First-principles data

SrZrO3 (001) [C2/c], 11.1 Å film / r2SCAN / surface energy 1.06 J/m²
Zr2Ag3 (100) [P4/nmm], 5.2 Å film / r2SCAN / surface energy 1.65 J/m²
ordered Sc0.75In0.25N (001) [Pmmn], 12.7 Å film / r2SCAN / surface energy 1.96 J/m²
InNiGe (110) [F-43m], 6.3 Å film / PBEsol / surface energy 1.06 J/m²